Calculated properties

PET-MAD-S 1.6 (machine-learned potential) run on NbTi3N4 [#123] finished: formation enthalpy = -1.8 eV per atom
rev-vdW-DF2 run on NbW2 [#139] finished: formation enthalpy = 0.0 eV per atom
PET-OMAD-S (machine-learned potential) run on InGa2AlAs4 [#111] finished: formation enthalpy = -0.3 eV per atom
DFT-PBEsol run on TaNb2N3 [#187] finished: formation enthalpy = -1.3 eV per atom
DFT-PBEsol run on Ru4TiAl3 [Im-3m] finished: formation enthalpy = -0.7 eV per atom
PET-MAD-S 1.6 (machine-learned potential) run on NbMoRuC [#187] finished: formation enthalpy = -0.2 eV per atom
DFT-r2SCAN run on ScInN2 [#129] finished: formation enthalpy = -1.1 eV per atom
rVV10 run on AuAg2In [#156] finished: formation enthalpy = 0.0 eV per atom
AM05 run on ZrSiC2 [#156] (remark: doubtful: it includes the strain energy of another functional's geometry) finished: formation enthalpy = 0.0 eV per atom
DFT-PBE run on tetragonal CsO2 [I4/mmm] (remark: doubtful: it includes the strain energy of another functional's geometry) finished: formation enthalpy = -0.8 eV per atom [observed: formation enthalpy -289.5 kJ/mol (single crystal, 298 K)]
LAK run on Pb2SnSe3 [#139] (remark: doubtful: it includes the strain energy of another functional's geometry) finished: formation enthalpy = -0.5 eV per atom
WC run on BAl2P2As [#156] (remark: doubtful: it includes the strain energy of another functional's geometry) finished: formation enthalpy = -0.3 eV per atom
PET-OMat-S (machine-learned potential) run on half-Heusler VCoSn finished: formation enthalpy = -0.1 eV per atom
PET-MAD-S 1.6 (machine-learned potential) run on AgAuSn [R3m] finished: formation enthalpy = 0.1 eV per atom
DFT-PBE run on NbZr3N4 [#123] finished: formation enthalpy = -1.5 eV per atom
rVV10 run on beta-NaN3 (remark: doubtful: it includes the strain energy of another functional's geometry) finished: formation enthalpy = -0.1 eV per atom [observed: formation enthalpy 5.19 kcal/mol, or 0.0563 eV/atom (298 K)]